First-principles data

Task: estimate the optB88-vdW on rev-vdW-DF2 geometries result for an ordered monolayer of the phosphonic acid C4H11O3P (R-PO(OH)2 → RPO3H* + ½ H2, R = butyl) on bare CoSi2(111), ending in a Si-Co-Si trilayer (remark: this kind of calculation missed its lab check; at one density or more, a packing that reacted further is lower, so the layer may not last; at one density or more, a proton has passed between the heads, so the equation gives their average form; at one density or more, includes a rearrangement of the surface).
Answer: packing density with the lower energy per molecule (3.28 vs. 4.1) 4.10 molecules/nm²